Computed values

Q: What does PBEsol give for substitutional Zr on the Pt site (Zr(Pt)) in L12 AgPt3 (Pm-3m) (1 out of 24)?
A: The density of states within about 0.4 eV of the Fermi energy is 0.798 states/eV per atom.

Task: estimate the BEEF-vdW result for Te substituting for As (site 1 of 2) in La5As4Sb (Immm) (1 in 12).
Answer: density of states within about 0.4 eV of the Fermi energy 0.176 states/eV per atom

Q: What does PBEsol give for substitutional La on the Sr site (La(Sr)) (site 2 of 2) in Fe2O9ScSr3 (P-3m1) (1 out of 9) (remark: doubtful: the cell isn't fully relaxed)?
A: The density of states within about 0.4 eV of the Fermi energy is 0.286 states/eV per atom, the spin polarization near the Fermi level is -66.06 %, the total magnetization of the cell is 14.04 μ_B and the max. atomic spin moment ms is 1.828 μ_B.

Q: What does rVV10 give for Ta substituting for Hf (site 1 of 2) in Hf2ZrVSe8 (P2/m) (1 in 4)?
A: The density of states within about 0.4 eV of the Fermi energy is 0.289 states/eV per atom, the spin polarization near the Fermi level is 61.61 %, the total magnetization of the cell is 3.007 μ_B and the max. atomic spin moment ms is 1.515 μ_B.

Task: estimate the r²SCAN+rVV10+SOC result for a neutral In-site vacancy (V(In)) (site 4 of 6) in In6Ni3Pd (P3m1) (calculated in a cell of 30 atoms).
Answer: density of states within about 0.4 eV of the Fermi energy 0.379 states/eV per atom

Task: estimate the optB86b-vdW result for CuLi2O4Rh (P2/m).
Answer: density of states within about 0.4 eV of the Fermi energy 0.474 states/eV per atom, spin polarization near the Fermi level -2.84 % and max. atomic spin moment ms 0.397 μ_B

Q: What does WC give for substitutional Zn on the Co site (Zn(Co)) in CoFeGaRu (F-43m) (25% Zn-doped)?
A: The density of states within about 0.4 eV of the Fermi energy is 0.565 states/eV per atom, the spin polarization near the Fermi level is -9.10 %, the total magnetization of the cell is 16.8 μ_B and the max. atomic spin moment ms is 2.813 μ_B.

Q: What does PBEsol give for Ir3La2MnP4 (P-4m2)?
A: The density of states within about 0.4 eV of the Fermi energy is 0.533 states/eV per atom.

Task: estimate the vdW-DF result for AsNb5Te2 (Cm) (near configuration).
Answer: density of states within about 0.4 eV of the Fermi energy 0.761 states/eV per atom

Q: What does PBEsol give for a neutral Ga-on-As antisite defect (Ga(As)) in AsBa2GaP (Pmmn) (calculated in a cell of 30 atoms)?
A: The density of states within about 0.4 eV of the Fermi energy is 0.388 states/eV per atom.

Q: What does HSE06 give for CuIr3Zn4 (I4/mmm)?
A: The density of states within about 0.4 eV of the Fermi energy is 0.275 states/eV per atom.

Task: estimate the LDA result for substitutional Se on the Te site (Se(Te)) in CuSc4Te (P2_1/m) (1 out of 4).
Answer: density of states within about 0.4 eV of the Fermi energy 1.152 states/eV per atom

Task: estimate the WC result for a neutral He interstitial defect (He(i)) in Pd2Se3Sn (P-3) (calculated in a cell of 36 atoms).
Answer: density of states within about 0.4 eV of the Fermi energy 0.486 states/eV per atom

Task: estimate the r2SCAN result for a neutral Zn-on-W antisite defect (Zn(W)) in Al2WZn (I-4m2) (calculated in a cell of 36 atoms).
Answer: density of states within about 0.4 eV of the Fermi energy 0.190 states/eV per atom

Q: What does r2SCAN give for Te substituting for S in Nb5S4 (I4/m) (1 in 12)?
A: The density of states within about 0.4 eV of the Fermi energy is 0.484 states/eV per atom.

Q: What does LAK give for NbBSe (R-3m) (remark: doubtful)?
A: The density of states within about 0.4 eV of the Fermi energy is 0.172 states/eV per atom.

Q: What does HSE06 give for PdAu2In (P4/mmm)?
A: The density of states within about 0.4 eV of the Fermi energy is 0.333 states/eV per atom.

Task: estimate the r2SCAN result for a neutral Ti vacancy (site 2 of 3) in Ti3TaAl8 (Amm2) (36-atom cell).
Answer: density of states within about 0.4 eV of the Fermi energy 0.427 states/eV per atom

Q: What does r2SCAN give for N substituting for O (next to 5 Ba and 1 La) in Ba4LaO5 (I4) (1 in 15)?
A: The density of states within about 0.4 eV of the Fermi energy is 0.182 states/eV per atom.

Task: estimate the r²SCAN+SOC result for a neutral Xe interstitial defect (Xe(i)) in Cu4GaSn3Sr2 (P-4m2) (calculated in a cell of 30 atoms).
Answer: density of states within about 0.4 eV of the Fermi energy 0.335 states/eV per atom

Q: What does r2SCAN give for IrPt4NiSi4 (Pm)?
A: The density of states within about 0.4 eV of the Fermi energy is 0.386 states/eV per atom.

Task: estimate the HSE06 result for a 2D sheet of AsMnS4.
Answer: density of states within about 0.4 eV of the Fermi energy 0.160 states/eV per atom, spin polarization near the Fermi level -0.53 % and max. atomic spin moment ms 3.165 μ_B

Q: What does HSEsol give for a neutral Pd-on-Rh antisite defect (Pd(Rh)) in Ca4Pd3Rh (P4/mmm) (calculated in a cell of 32 atoms)?
A: The density of states within about 0.4 eV of the Fermi energy is 0.316 states/eV per atom.

Q: What does LDA give for CuGe4Pt3Y2 (P-4m2)?
A: The density of states within about 0.4 eV of the Fermi energy is 0.429 states/eV per atom.